{"compound": "4H-SiC", "space_group": "P63mc", "system": "defect pair of a Ge substitutional on Si and a C vacancy defect, 4H polytype, charge +1, spin 1/2, on the hexagonal site of Si and the quasi-cubic site of C, about Cs symmetry, nucleus: C with 3 Si at 1.87 to 1.88 Å and 1 Ge at 1.95 Å, 3.75 Å from the atom with the most spin, mean of 2 alike", "method": "HSE", "A(¹³C) principal value (smallest in magnitude) [MHz]": 19.0, "intermediate-magnitude principal value of the ¹³C hyperfine tensor [MHz]": 19.2, "largest-magnitude principal value of the ¹³C hyperfine tensor [MHz]": 31.1, "core polarisation term of the ¹³C isotropic HFCC [MHz]": -3.89}
{"compound": "cubic diamond (C)", "system": "substitutional Ti, charge -1, spin 1/2, about D2d symmetry, nucleus: C with 4 C at 1.52 to 1.54 Å, 5.06 Å from the atom with the most spin, mean of 8 alike", "method": "HSE", "A(¹³C) principal value (smallest in magnitude) [MHz]": 1.81, "intermediate-magnitude principal value of the ¹³C hyperfine tensor [MHz]": 1.87, "largest-magnitude principal value of the ¹³C hyperfine tensor [MHz]": 2.12, "core polarisation term of the ¹³C isotropic HFCC [MHz]": 0.08}